Computed values

Task: estimate the r²SCAN result for gallium replacing nickel in ilmenite-type NiTiO₃ (1 in 8).
Answer: calculated widest gap near the Fermi level 2.012 eV and calculated gap between filled and empty levels 0.000 eV

Task: estimate the HSE result for the B1 RbCl(001) surface (16.4 Å film).
Answer: ionization energy 6.94 eV

Task: estimate the GGA-PBE result for the orthorhombic PtSi(001) surface (9.0 Å film).
Answer: density of states within about 0.2 eV of the Fermi level 0.427 states/eV per atom

Q: What does GGA-PBEsol give for Mg₄ZnO₅ (C2/m)?
A: The lattice constant a is 9.900 Å, the lattice constant b is 2.988 Å and the lattice constant c is 7.311 Å.

Q: What does GGA-PBE give for a neutral interstitial nitrogen atom in ZrTiInC (P6̄m2) (32-atom cell)?
A: The density of states within about 0.4 eV of the Fermi level is 0.380 states/eV per atom.

Task: estimate the PBE0@PBE result for the PbCl2-type BaBr₂(001) surface (9.9 Å film).
Answer: electron affinity 1.37 eV

Task: estimate the GGA-PBE result for a neutral O interstitial in BaCaNb2O6 (Amm2) (30-atom cell).
Answer: largest shift of a host atom 0.731 Å

Task: estimate the r²SCAN result for the TiNbGe₄(110) surface (F222) (4.3 Å film).
Answer: work function 4.42 eV

Q: What does GGA-PBE give for the Ba₂TiMnSb₄(100) surface (I4̄m2) (4.4 Å film)?
A: The mean distance to the nearest neighbour is 2.920 Å, the distance between the film's outermost nuclei is 5.697 Å and the shortest distance between two atoms is 2.620 Å.

Task: estimate the r²SCAN+rVV10 result for a sheet of O1-CoO2 (P-3m1) (3 layers).
Answer: density of states within about 0.2 eV of the Fermi level 0.655 states/eV per atom, spin polarisation near the Fermi level -97.47 % and largest spin moment on one atom 0.718 μB

Task: estimate the r²SCAN result for Na₆AuAgO₄ (Cmmm).
Answer: formation energy -1.16 eV/atom

Q: What does rSCAN give for rhombohedral CsGeI₃?
A: The mean electron effective mass is 0.26 m_e.